First-principles data

FrCsAgScCl6 (F-43m, cubic) was studied in N12-SX, where its calculated band gap equals 4.66 eV.
Within r²SCAN, Zn2Ga2O5 (R3m, rhombohedral) ((10-10) biaxial strain, ε = +1.5%) is found to have a lowest optical phonon at the zone centre (negative if imaginary) of 64.35 cm⁻¹.
ZnAlAsO (Pca21) was studied in PBEsol+D3, where its calculated band gap equals 0.61 eV.
Within LDA, Sc4C2SbP (P-6m2, hexagonal) is found to have a volume of 15.9 Å³ per atom.
Within PET-OMat-S (machine-learned potential), Hf2W (C2/m) is found to have a formation energy of 0.08 eV per atom.
Sr4As2ClBr (P2/m, monoclinic) was studied in r²SCAN, where its shortest distance from Cl to its first shell of neighbours equals 3.314 Å and its longest distance from Cl to its first shell of neighbours equals 3.315 Å.
MnAu4 (I4/m, tetragonal) (at the lattice parameters of TiAu4) was studied in HISS, where its net magnetic moment equals 0.90 μB per atom. In the lab, unstrained MnAu4 (Ni4Mo type, I4/m) shows a saturation moment per atom of 0.83 μB (extrapolated to 0 K).
Within PET-OMat-S (machine-learned potential), SrCu2Ge2 (I4/mmm, tetragonal) is found to have a volume of 18.8 Å³ per atom.
Within PET-OMAD-S (machine-learned potential), SrPd2GeP (I4mm, tetragonal) is found to have a formation energy of -0.83 eV per atom.
Ir2CdGa (P4/mmm, tetragonal) was studied in PBEsol, where its elastic constant C13 equals 185.8 GPa, its elastic constant C33 equals 232.6 GPa, its elastic constant C44 equals 106.0 GPa, its Poisson's ratio (Hill average) equals 0.341, its longitudinal speed of sound in a polycrystal equals 4.428 km/s and its transverse speed of sound in a polycrystal equals 2.176 km/s.
rutile SnO2 (P4_2/mnm, tetragonal) ([001] axis strained uniaxially by -2%) was studied in LDA, where its calculated smallest direct gap equals 1.029 eV. Experimentally, SnO2 (P42/mnm) has a band gap of 3.6 eV (n-type).
Au2HgGeS2Te2 (Fmm2) was studied in r²SCAN, where its lowest optical phonon at the zone centre (negative if imaginary) equals -32.50 cm⁻¹.
Within r²SCAN, Cr2Sn (I4/mmm, tetragonal) (remark: without LO-TO splitting) is found to have a highest zone-center phonon frequency of 344 cm⁻¹.
Within HSE06, Cd3SnTe4 (I-42m) is found to have a calculated band gap of 1.23 eV.
Within r²SCAN, ZnHfN2 (P3m1, trigonal) is found to have a lattice constant a of 3.239 Å, a lattice constant c of 5.280 Å, a density of 9.410 g/cm³, a mean distance to the nearest neighbour of 2.029 Å and a shortest distance from Zn to another atom of 1.934 Å.
Within PBEsol, MgCd2ZnO4 (Amm2, orthorhombic) is found to have a formation energy of -1.51 eV per atom.
Zn5S2Se2Te (R3m, rhombohedral) was studied in SG4, where its lowest optical phonon at the zone centre (negative if imaginary) equals 31.15 cm⁻¹.
CdZn7O8 (P3m1, trigonal) was studied in r²SCAN (remark: without LO-TO splitting), where its highest zone-center phonon frequency equals 579 cm⁻¹.
Within HSE06, HgBe3S3Se (R3m, rhombohedral) is found to have a density of 4.777 g/cm³, a mean distance to the nearest neighbour of 2.143 Å, a lattice constant a of 3.638 Å, a lattice constant c of 36.64 Å and a mean distance from the Be site to its 4 nearest neighbours of 2.177 Å.
Within PBEsol, YRu2GeP (I4mm, tetragonal) is found to have a formation energy of -0.94 eV per atom.
Ba3SrGe2Te8 (Pm, monoclinic) was studied in PBEsol, where its lowest optical phonon at the zone centre (negative if imaginary) equals -34.39 cm⁻¹.
GaAl4Sb5 (R3m) was studied in r²SCAN (remark: without LO-TO splitting), where its highest zone-center phonon frequency equals 331 cm⁻¹.
Within SCAN, MgScNO (P4/mmm) (-2.4% uniaxial strain along [001]) is found to have a volume of 10.4 Å³ per atom.
Within PBEsol, MoNi2 (Fd-3m, cubic) is found to have a volume of 11.8 Å³ per atom.